Simulation summary

1. amorphous In-Ga-Zn oxide (In:Ga:Zn = 5:1:6), O atom (bonded to 1 Ga and 3 Zn at 1.88 to 2.18 Å), defect-free, quenched sample 1: LAK on r²SCAN geometries (remark: such values missed their lab check; a learned potential made the glass) C_Q(¹⁷O) -3.16 MHz